A substitutional gallium impurity at the hafnium site adjacent to hydrogen at an interstitial site in ordered Hf0.5Zr0.5O2 (space group Pc, no. 7) (polar orthorhombic phase, Hf and Zr in alternate (001) planes, charge 0, C1 symmetry, atom: the defect's H, with 1 O, 1 Zr and 1 Hf as neighbours) was studied in r²SCAN, where its H···O distance to the nearest acceptor that the O–H bond points toward equals 1.86 Å, its O···O distance to the nearest acceptor that the O–H bond points toward equals 2.75 Å and its donor–hydrogen–acceptor angle for O–H and the nearest acceptor it faces (O) equals 150 degrees. Within r²SCAN, a substitutional carbon impurity at the aluminum site adjacent to hydrogen at an interstitial site in corundum (aluminum oxide) (charge +2, C1 symmetry, atom: the defect's H, with 1 O as neighbours) (remark: may depend on the cell's size and k-points) is found to have a H···O distance to the nearest acceptor that the O–H bond points toward of 1.63 Å, an O···O distance to the nearest acceptor that the O–H bond points toward of 2.64 Å and a donor–hydrogen–acceptor angle for O–H and the nearest acceptor it faces (O) of 173 degrees. Sn on Si's site next to interstitial H in α-quartz SiO2 (space group P3221) (charge +1, C1 symmetry, atom: the defect's H, with 1 O as neighbours) was studied in r²SCAN, where its H···O distance to the nearest acceptor that the O–H bond points toward equals 2.01 Å, its O···O distance to the nearest acceptor that the O–H bond points toward equals 3 Å and its donor–hydrogen–acceptor angle for O–H and the nearest acceptor it faces (O) equals 179 degrees.